crystal; space group; system; theory; remark; result
SnPbTe2; R3m, rhombohedral; (11-20)-oriented surface, 6.6-Å-thick slab; r2SCAN; -; E_surf 0.29 J/m2
lithium zirconate; Cmmm, orthorhombic; (0 1 0)-oriented surface, 19.0-Å-thick slab; MVS; -; E_vac − E_VBM 6.37 eV
Ga8Sr3; P-1, triclinic; neutral V_Sr (14-fold site), 44-atom supercell; r2SCAN; -; "average outward displacement of the defect's nearest neighbors -0.024 angstrom; displacement d_max of the most displaced host atom 0.084 angstrom"
AlB2-type ZrB2; P6/mmm; -; PBEsol+SOC; -; density of states within about 0.4 eV of the Fermi energy 0.102 states/eV per atom
MnCr3Pt12; Im-3m; -; PBEsol; -; ΔEf -0.25 eV atom⁻¹
Si2GeO6; Cm; -; PBEsol; -; incompressibility 221 GPa
ZrNbSn2S8; Pm; Bi substituting for Sn (site 2 of 2), 1 in 8; r2SCAN+D3(BJ)+SOC; doubtful: it includes the strain energy of another functional's geometry; substitution energy 0.72 eV
Sr5Al5Sn; P-6m2; Pb substituting for Al (3-fold site), 1 in 20; OFR2; doubtful: it includes the strain energy of another functional's geometry; substitution energy -0.40 eV
Bi2Ba5O2; C2/m, monoclinic; (1 1 0)-oriented surface, 10.3-Å-thick slab; r2SCAN+D3(BJ)-ATM; -; E_vac − E_VBM 3.35 eV
SrCa2Mg9; R-3m; neutral Sr-on-Mg antisite (site 2 of 3), 48-atom cell, from the pure elements; r2SCAN; -; energy of formation 0.79 eV
Pd4Te; Fdd2, orthorhombic; (0 1 0)-oriented surface, 9.9-Å-thick slab; mBEEF; -; work function Φ 4.58 eV
SnTiPbBaO6; Pmmm, orthorhombic; -; r2SCAN; -; incompressibility 175 GPa
NiTa3; Pm-3n, cubic; -; PET-OMat-S (machine-learned potential); -; V/N 16.4 Å3/atom
RbCdGeAs2; P-1; (001) surface, 12.2 Å film; HISS; -; E_vac − E_VBM 4.63 eV
aluminum thiophosphate; C2/m, monoclinic; neutral V_S (1-fold site), 48-atom supercell, referenced to the pure elements; SevenNet-l3i5+D3(BJ) (machine-learned potential); -; energy of formation 2.03 eV
ordered Cu2SiTe2.5Se0.5; P1, triclinic; -; PBEsol; -; ΔEf -0.07 eV atom⁻¹